Computed values

r²SCAN gives Ta4Mo2Zn3Ga (space group No. 38) a formation enthalpy of -0.04 eV/atom.

HSE06 predicts that neutral antisite indium on the palladium sublattice (In_{Pd}) (site 1 of 2) in Pd3Au12In (space group No. 123) (32-atom cell) has an electronic density of states near the Fermi level (within about 0.4 eV) of 0.285 states/eV per atom.

HSE12s gives Ge substituting for Pt in Pt2Sn3 (space group P63/mmc) (25% Ge) an electronic density of states near the Fermi level (within about 0.4 eV) of 0.345 states/eV per atom.

r²SCAN predicts that aluminum-site chromium (Cr_{Al}) (6-fold site) in δ-Al3Ni2 (1 in 18) has a unit cell dimension a of 4.015 angstrom, a cell length c of 4.865 angstrom, a ⟨dNN⟩ (dopant site, 6-fold coordination) of 2.463 angstrom and a relative variation of the volume per atom of 0.537 %.

PBEsol predicts that LaZnAsN (space group No. 160) has a wavenumber of the lowest-lying optical phonon at the Brillouin zone centre (negative if imaginary) of 85.45 cm⁻¹.

HSE06 gives ZrAuCu(100) surface (space group No. 107) (6.8 Å film) an electronic density of states near the Fermi level (within about 0.2 eV) of 0.452 states/eV per atom.

HSE06 predicts that the (001) surface of Y2C (space group Fd-3m) (10.2 Å film) (remark: doubtful: it includes the strain energy of another functional's geometry) has a surface formation energy of 0.90 J/m^2.

PBEsol gives Pt2AuZn6(100) surface (space group No. 12) (8.1 Å film) an electronic density of states near the Fermi level (within about 0.2 eV) of 0.353 states/eV per atom.

PBEsol gives Hf4CoAg (space group No. 123) a compression modulus of 134 GPa.

r²SCAN predicts that CoSn8(10-10) surface (space group No. 189) (13.9 Å film) has an electronic density of states near the Fermi level (within about 0.2 eV) of 0.547 states/eV per atom.

PBEsol predicts that AuRhGeSeS3 (space group C2/m) has an average volume per atom of 19.0 Å³ per atom.

WC predicts that ordered Rb0.5K0.5AgTe(11-20) surface (space group No. 164) (11.8 Å film) has an electron affinity of 2.81 eV.

HSE12s+SOC predicts that a 2D sheet of Ca2HgBr6 (space group No. 12) (4 layers) has a computed bandgap of 3.17 eV.

rVV10 predicts that platinum-site bismuth (Bi_{Pt}) (site 2 of 2) in ZrTa2Pt2Se10 (space group No. 156) (1 in 6) has a substitution energy of 1.21 eV.

HSE06 gives a (10-10) film of Sc3NiAl3Si2 (about 11 Å thick (on the ordered crystal's own axes)) a computed bandgap of 0.00 eV.

r²SCAN predicts that Hf5Co4Pd(101) surface (space group No. 123) (9.2 Å film) has a computed bandgap of 0.00 eV.

LAK predicts that Mg3Bi2(0001) surface (space group No. 167) (8.6 Å film) has an ionization energy of 4.32 eV.

r²SCAN predicts that Ba8Ca (space group No. 139) has an electronic density of states near the Fermi level (within about 0.2 eV) of 1.483 states/eV per atom.

HSE06+D3(BJ) gives TaW3Se7Te (space group P3m1) (remark: doubtful: the cells may be in different spin or electronic states, so their differences needn't come from the stated change) an electronic density of states near the Fermi level (within about 0.4 eV) of 0.198 states/eV per atom.

PBEsol gives Fe5Si(010) surface (space group No. 65) (11.8 Å film) an electronic density of states near the Fermi level (within about 0.2 eV) of 0.946 states/eV per atom, a spin polarisation of the electronic states near the Fermi level of 9.26 % and a largest local magnetic moment (spin contribution) of 2.409 μB.

vdW-DF-cx predicts that tungsten-site tantalum (Ta_{W}) in ordered Rb1.5Na0.5WO4 (space group No. 164) (1 in 6) has a computed width of the largest electronic gap close to EF of 4.805 eV and a computed HOMO-LUMO energy gap ΔEHL of 0.000 eV.

HSE06+D3(BJ) predicts that Bi2SSe2 (space group C2/m) has a computed bandgap of 0.55 eV.

rMS-RPBEl gives ordered CuAlS0.5Te1.5 (space group No. 5) (remark: doubtful: it includes the strain energy of another functional's geometry) a formation enthalpy of -0.41 eV/atom.

PBEsol predicts that the (100) surface of SrCuSeF (space group P4/nmm) (4.0 Å film) has an ionization energy of 3.80 eV.

BEEF-vdW predicts that Ti substituting for Pd (site 2 of 2) in TiAl3-type Pd3In (space group I4/mmm) (1 in 24) has an electronic density of states near the Fermi level (within about 0.4 eV) of 0.477 states/eV per atom.

r²SCAN gives a neutral Fe vacancy in HfFe2B2 (space group I4/mmm) (40-atom cell) an electronic density of states near the Fermi level (within about 0.4 eV) of 0.398 states/eV per atom, a spin polarisation of the electronic states near the Fermi level of -4.38 %, a net μ_spin per cell of 2.289 μB and a largest local magnetic moment (spin contribution) of 2.256 μB.

BEEF-vdW predicts that a neutral missing gallium atom (V_{Ga}) (site 1 of 2) in MgGa3 (space group No. 139) (36-atom cell) has an electronic density of states near the Fermi level (within about 0.4 eV) of 0.383 states/eV per atom.

r2SCAN+D3(BJ)-ATM gives Ca substituting for Ga (4-fold site) in beta-Ga2O3 (space group C2/m) (1 in 12) a net μ_spin per cell of 1 μB and a largest local magnetic moment (spin contribution) of 0.196 μB.

MS-B86bl gives gold-site cadmium (Cd_{Au}) in SrAuSi (space group No. 187) (1 in 8) (remark: doubtful: it includes the strain energy of another functional's geometry) a substitution energy of 1.06 eV.

PBEsol gives Ca2AgCu2 (space group C2/c) a compression modulus of 55 GPa.

HISS gives neutral antisite nickel on the iron sublattice (Ni_{Fe}) (7-fold site) in Y3Fe8Ni (space group No. 166) (36-atom cell) a largest local magnetic moment (spin contribution) of 3.029 μB.

SG4 predicts that NiCuAl2 (space group No. 225) has an electronic density of states near the Fermi level (within about 0.4 eV) of 0.231 states/eV per atom.